Calculated properties

formula & symmetry & system & method & remark & aluminum-27 nuclear quadrupole coupling eQV_zz/h [MHz] & EFG asymmetry (V$_{xx}$ − V$_{yy}$)/V$_{zz}$ & atomic spin population (Voronoi partitioning) [electrons] & s-orbital spin population in the atom's PAW sphere [electrons] & p-orbital spin population in the atom's PAW sphere [electrons] & d-orbital spin population in the atom's PAW sphere [electrons] \\
\hline
corundum (Al$_{2}$O$_{3}$) & - & Na$_{\mathrm{Al}}$, charge +1, spin 3/2, about C3 symmetry, nucleus: Al with 6 O at 1.81 to 2.03 Å, 1.88 Å from the atom with the most spin, mean of 3 alike & HSE06 & the ground state is unsure & -5.10 & 0.78 & -0.007 & -0.003 & -0.004 & -0.001 \\
wurtzite AlN & P63mc & Mg on Al's site next to O on N's site, charge +1, spin 1/2, about Cs symmetry, nucleus: Al with 4 N at 1.89 Å, 2.89 Å from the atom with the most spin & HSE06 & - & 0.94 & 0.53 & -0.005 & 0.001 & -0.001 & -0.001 \\